HCOOH(ads) → CHOH(ads) + O(ads) on Ru(0001) at a CO precoverage of 5.9 nm⁻², 1.02 nm² cell by r2SCAN+rVV10//rev-vdW-DF2 (remark: not checked against measurements; an adsorbed state may be short-lived) -> reaction energy at infinite separation of the adsorbed species -0.55 eV